{"formula": "Si", "sg": "Fd-3m", "case": "substitutional Bi on the Si site at the (111) intrinsic stacking fault, charge 0, with its carrier, as in a heavily doped crystal, relative to its site in the bulk", "xc": "HSE06 on r2SCAN geometries (VASP)", "remark": "not checked against measurements; the cell has little or no gap", "site energy (0.4 Å from the fault's middle, in hexagonal stacking) [eV]": -0.104, "site energy (2.8 Å from the fault's middle, in hexagonal stacking) [eV]": -0.021}
{"formula": "Ge", "sg": "P63/mmc", "case": "substitutional aluminum atom occupying the germanium site at the (0001) stacking fault of type I3 (T2), charge -1, relative to its site in the bulk", "xc": "r2SCAN (VASP)", "remark": "not checked against measurements", "site energy (1.2 Å from the fault's middle, in hexagonal stacking) [eV]": 0.004, "site energy (2.1 Å from the fault's middle, in cubic stacking) [eV]": 0.003, "site energy (4.5 Å from the fault's middle, in cubic stacking) [eV]": 0.003, "site energy (5.3 Å from the fault's middle, in hexagonal stacking) [eV]": 0.000, "site energy (11.1 Å from the fault's middle, in hexagonal stacking) [eV]": -0.002}
{"formula": "GaAs", "sg": "F-43m", "case": "Si on As's site at the intrinsic stacking fault on (111), charge -1, relative to its site in the bulk on the polar fault's lower-energy side", "xc": "PBEsol on rescaled r2SCAN geometries (VASP)", "remark": "not checked against measurements; uncertain by about 0.005 eV from the potential step across the fault", "site energy (0.4 Å from the fault's middle towards the anion face, in hexagonal stacking) [eV]": 0.025, "site energy (2.9 Å from the fault's middle towards the cation face, in hexagonal stacking) [eV]": 0.017, "site energy (3.7 Å from the fault's middle towards the anion face, in cubic stacking) [eV]": 0.008}
{"formula": "SiC", "sg": "P63mc", "case": "interstitial He at the (4,1) stacking fault on the (0001) plane, 4H polytype, Zhdanov numbers counted towards the Si face, charge 0, relative to its lowest site in the bulk", "xc": "r2SCAN (VASP)", "remark": "not checked against measurements", "site energy (0.9 Å from the fault's middle towards the cation face, beside 4 Si) [eV]": 0.575, "site energy (0.9 Å from the fault's middle towards the anion face, beside 4 C) [eV]": 1.098, "site energy (1.6 Å from the fault's middle towards the cation face, beside 4 C) [eV]": 1.093, "site energy (1.6 Å from the fault's middle towards the anion face, beside 4 Si) [eV]": 0.578, "site energy (3.7 Å from the fault's middle towards the cation face, beside 3 Si and 3 C) [eV]": -0.009, "site energy (8.5 Å from the fault's middle towards the cation face, beside 4 Si) [eV]": 0.592}
{"formula": "Al", "sg": "Fm-3m", "case": "interstitial oxygen at a coherent (111) twin boundary, relative to its lowest site in the bulk", "xc": "PBEsol on rescaled r2SCAN geometries (VASP)", "remark": "not checked against measurements", "site energy (1.7 Å from the fault's middle, beside 4 Al) [eV]": -0.008}
{"formula": "GaP", "sg": "F-43m", "case": "C substituting for P at the (110) antiphase boundary, after sliding sideways from the ideal structure, charge -1, relative to its site in the bulk", "xc": "HSE06 on r2SCAN geometries (VASP)", "remark": "not checked against measurements; the reference site may not be converged", "site energy (1.0 Å from the fault's middle, beside 1 P and 3 Ga) [eV]": -0.065, "site energy (2.9 Å from the fault's middle, beside 4 Ga) [eV]": -0.082}